Task: estimate the HSE06 on r2SCAN geometries result for a Zn atom (bonded to 3 O and 1 H; to 3 O without the defect; 1.73 Å from the defect) at interstitial H (charge -1; as H on metal; nearest metals Ga at 1.7 Å, Zn at 1.7 Å, Zn at 3.4 Å, In at 3.6 Å and Zn at 3.6 Å) in a-InGaZnO4 at a low density of 4.75 g/cm³ (remark: such values missed their lab check; a learned potential made the glass; usually not the lowest form at this charge).
Answer: quadrupole coupling C_Q of ⁶⁷Zn -30.9 MHz